DFT results

When Ir<sub>5</sub>Ru<sub>3</sub> in #123 is calculated with SevenNet-l3i5 (machine-learned potential), the bulk modulus B is 342 GPa. When FrScTe<sub>2</sub> in #194 is calculated with PBEsol, the bulk modulus B is 32 GPa. When MgCdZnO3 in P3m1 is calculated with MACE-MPA-0 (machine-learned potential), the bulk modulus B is 103 GPa. When Fr<sub>2</sub>Se<sub>3</sub> in #36 is calculated with PBEsol, the bulk modulus B is 11 GPa. When rock-salt barium selenide in #225 is calculated with PBEsol, the bulk modulus B is 40 GPa. When it is measured, the bulk modulus is 39.6 GPa (298 K, isothermal). We ran PBEsol on TaNbMo in #139 and found that its bulk modulus B is 220 GPa. In the lab, TaNbMo (bcc, Im-3m) shows a bulk modulus of 174 GPa (polycrystal, as laser-clad deposit, some gas porosity). We ran LDA on Zr<sub>4</sub>PN<sub>3</sub> in #221 and found that its bulk modulus B is 228 GPa. We ran PBEsol on Ru10SiGe in C2/m and found that its bulk modulus B is 292 GPa. We ran PBEsol on Mg<sub>4</sub>Bi<sub>6</sub>O<sub>13</sub> in #38 and found that its bulk modulus B is 70 GPa. We ran SevenNet-0 (machine-learned potential) on Ti<sub>2</sub>NbCuAl<sub>4</sub> in #47 and found that its bulk modulus B is 121 GPa. We ran BEEF-vdW on HfZrIr<sub>2</sub>As<sub>2</sub> in #115 and found that its bulk modulus B is 153 GPa. We ran PBEsol on NaAuS<sub>2</sub> in #12 and found that its bulk modulus B is 36 GPa. When PbTi<sub>2</sub>SnO<sub>6</sub> in #38 is calculated with LDA (remark: doubtful: it relaxed to a cell whose proportions differ from the given one's by over 8%), the bulk modulus B is 87 GPa. When NbWAl in #74 is calculated with PBEsol, the bulk modulus B is 203 GPa. When Zr<sub>4</sub>Ge<sub>2</sub>CN in #164 is calculated with PBEsol, the bulk modulus B is 163 GPa. When LaIn<sub>2</sub>BiTe<sub>4</sub> in #10 is calculated with LDA, the bulk modulus B is 35 GPa.